First-principles data

Q: What does r²SCAN give for monoclinic NaScS₂O₈ in C2/m (remark: doubtful)?
A: The electron effective mass is 2.54 m0.

Q: What does r2SCAN+D3(BJ) give for trigonal SnLi₂Br₆ in P-31m (remark: doubtful)?
A: The electron effective mass is 0.53 m0.

Task: estimate the r²SCAN result for monoclinic NbScSr₂O₆ in C2/m (remark: doubtful).
Answer: electron effective mass 0.75 m0

Q: What does r²SCAN give for BaSeP2O8 in C2/m (remark: doubtful)?
A: The electron effective mass is 1.03 m0.

Task: estimate the r2SCAN+D3(BJ) result for orthorhombic C₄H₄I₂ZnN₂ in Imma (at 1.5 GPa).
Answer: electron effective mass 1.25 m0

Q: What does GLLB-SC give for Ca2ScAgS4 in P2/m (+2.4% uniaxial strain along [100], other dimensions held) (remark: doubtful)?
A: The electron effective mass is 0.66 m0.

Q: What does GGA-PBEsol give for alpha-alane (aluminum hydride) (at 5 GPa)?
A: The electron effective mass is 0.33 m0.

Task: estimate the TPSS result for orthorhombic magnesium titanate in Cmcm.
Answer: electron effective mass 1.15 m0

Q: What does HSE give for trigonal Be₂CdMgTe₄ in P3m1 (remark: doubtful)?
A: The electron effective mass is 0.22 m0.

Q: What does rVV10 give for C6Br6 in P21/c?
A: The electron effective mass is 0.58 m0.

Q: What does TASK give for orthorhombic ZrAl₄GeS₁₀ in Amm2 ((100) biaxial strain, ε = -1%) (remark: doubtful)?
A: The electron effective mass is 1.27 m0.

Q: What does GGA-PBEsol give for tetragonal CdPbF₄ in P4/mmm?
A: The electron effective mass is 0.46 m0.

Q: What does HSE give for tetragonal CuNa₅O₂Te in P4/mmm (shear strain of +3.6% between the [100] and [001] directions)?
A: The electron effective mass is 0.53 m0.

Q: What does r2SCAN+D3(BJ) give for monoclinic C₁₈H₁₄N₂S₄ in P2₁/c (under biaxial strain of +1% in the (100) plane, other dimensions fixed) (remark: doubtful)?
A: The electron effective mass is 3.47 m0.

Task: estimate the r2SCAN+D3(BJ) result for monoclinic C₇H₄NiO₂S₇ in C2/c (remark: doubtful).
Answer: electron effective mass 5.50 m0

Task: estimate the TASK result for Mg2Cd3SeSTe3 in C2221.
Answer: electron effective mass 0.25 m0